{"compound": "Ta on the Si site at the (113) twin boundary in C54 TiSi2", "system": "solute coverage of one atom per 0.72 nm², a < b < c setting", "method": "GGA-PBEsol", "remark": "not checked against measurements; the fracture surfaces are metastable", "change in Griffith work of interfacial separation per solute atom (Rice-Wang, negative if embrittling), solute at the energetically preferred site on either fracture surface [eV]": 0.01}
{"compound": "Mg replacing Co at the coincident-site interface formed by Si-terminated CoSi2(111) and Ta-terminated WC-type TaN(0001)", "system": "Γ = 1/0.86 atoms/nm², 7:12 interface supercell, twisted by 10.9°, TaN lattice strained -2.2% and -2.2%", "method": "r2SCAN meta-GGA", "remark": "this method missed its lab check; an idealized interface, with no sites tried inside the TaN; the conductor would break within itself first", "change in ideal work of separation per segregant atom, Rice-Wang thermodynamic model, segregant on the TaN fracture surface (negative if embrittling) [eV]": -1.25, "W_sep(segregated) − W_sep(clean) per unit area, solute on the TaN fracture surface [J/m^2]": -0.23}
{"compound": "fcc Rh Σ3(112)[1-10] symmetrical tilt grain boundary with Pd solute", "system": "1 solute atom per 0.71 nm²", "method": "RPBE", "remark": "only its sign in r2SCAN was checked against measurements", "Δ(2γ_int) per solute atom in the Rice-Wang model, solute in the as-cleaved position (negative = embrittling) [eV]": -0.13}
{"compound": "Pb at the coincidence interface of Cu(111) with N-terminated TiN(111)", "system": "one solute atom per 0.66 nm², matched at 4:3 surface cells, rotated by 30°, TiN strained by -2.4% and -2.4%", "method": "r2SCAN meta-GGA", "remark": "this method missed its lab check; an idealized interface, with no sites tried inside the TiN", "change in ideal work of separation per segregant atom, Rice-Wang thermodynamic model, segregant on the TiN fracture surface (negative if embrittling) [eV]": -3.73, "W_sep(segregated) − W_sep(clean) per unit area, solute on the TiN fracture surface [J/m^2]": -0.90}
{"compound": "interfacial In at coincident Mo(110)/3C-SiC(111) (Si-terminated)", "system": "Γ = 1/0.84 atoms/nm², 6:5 interface supercell, twisted by 19.5°, SiC lattice strained 2.3% and 0.2%", "method": "GGA-PBEsol", "remark": "the same calculation in r2SCAN missed its lab check; an idealized interface, with no sites tried inside the SiC", "Rice-Wang embrittlement energy per solute atom, signed negative for embrittlers and positive for cohesion enhancers, solute ending up on the Mo fracture surface [eV]": -2.27}
{"compound": "Ge on the Al site at the (101)[010] symmetric tilt grain boundary in θ-CuAl2", "system": "1 solute atom per 0.92 nm²", "method": "GGA-PBEsol", "remark": "not checked against measurements; a lower structure of the clean boundary exists", "change in Griffith work of interfacial separation per solute atom (Rice-Wang, negative if embrittling), solute at the energetically preferred site on either fracture surface [eV]": -0.44}
{"compound": "Ga solute at a Σ17 [001](410) symmetric tilt GB in fcc Cu", "system": "1 solute atom per 0.79 nm²", "method": "GGA-PBEsol", "remark": "only its sign in r2SCAN was checked against measurements", "Δ(2γ_int) per solute atom in the Rice-Wang model, solute in the as-cleaved position (negative = embrittling) [eV]": -0.29}
{"compound": "(111) twin boundary in MnP-type NiSi with interstitial F", "system": "1 solute atom per 1.14 nm²", "method": "r2SCAN meta-GGA", "remark": "not checked against measurements; the cut leaves faces that lie above the crystal's plain ones", "Δ(2γ_int) per solute atom in the Rice-Wang model, solute in the as-cleaved position (negative = embrittling) [eV]": -2.22, "Δ(2γ_int), solute left at its as-cleaved site [J/m^2]": -0.31, "ΔEFS, interstitial solute from bulk NiSi to the cleaved surface, solute not relocated after cleavage (negative if bound) [eV]": -3.87}
{"compound": "Re at the Cu/TaN coincidence phase boundary, (111) plane of Cu against the N-terminated (0001) plane of WC-type TaN", "system": "Γ = 1/0.66 atoms/nm², 4:3 interface supercell, twisted by 30°, TaN lattice strained -0.6% and -0.6%", "method": "r2SCAN meta-GGA", "remark": "this method missed its lab check; an idealized interface, with no sites tried inside the TaN; the fracture surfaces are metastable", "change in ideal work of separation per segregant atom, Rice-Wang thermodynamic model, segregant on the TaN fracture surface (negative if embrittling) [eV]": -0.47, "W_sep(segregated) − W_sep(clean) per unit area, solute on the TaN fracture surface [J/m^2]": -0.11}
{"compound": "Y-doped (10-12)[1-210] symmetric tilt GB in hcp Ru", "system": "1 solute atom per 0.69 nm²", "method": "GGA-PBEsol", "remark": "only its sign in r2SCAN was checked against measurements", "change in Griffith work of interfacial separation per solute atom (Rice-Wang, negative if embrittling), solute at the energetically preferred site on either fracture surface [eV]": -2.60}